{"formula": "Al diffusion along the Σ3 (111)[1-10] symmetric tilt grain boundary in fcc Ir", "xc": "RPBE", "remark": "the same calculation in r2SCAN missed its lab check", "migration barrier of the pair of substitutional Al and a vacancy on Ir sites (along [1-10]) [eV]": 2.24, "migration barrier of the pair of substitutional Al and a vacancy on Ir sites (along [11-2]) [eV]": 2.24}